- α-cristobalite SiO2(101) with 4.9 F per nm², ligand transfer F* + B(CH3)3 → CH3* + BF(CH3)2, which hands CH3 to a top Si atom (originally bonded to 3 O and 1 F), 1.63 nm² cell: transition-state theory on ωB97M-V//r2SCAN+rVV10 (remark: r2SCAN+rVV10 missed its lab check on barriers) base-10 logarithm of the forward rate per unoccupied site in s⁻¹, from the gas at 1 Torr, 150 °C -19.8, base-10 logarithm of the forward rate per unoccupied site in s⁻¹, from the gas at 1 Torr, 250 °C -16.1, base-10 logarithm of the forward rate per unoccupied site in s⁻¹, from the gas at 1 Torr, 350 °C -13.7, base-10 logarithm of the forward rate constant in s⁻¹ at 150 °C, with the adsorbed state as the initial state -11.8, base-10 logarithm of the forward rate constant in s⁻¹ at 250 °C, with the adsorbed state as the initial state -7.6, base-10 logarithm of the forward rate constant in s⁻¹ at 350 °C, with the adsorbed state as the initial state -4.8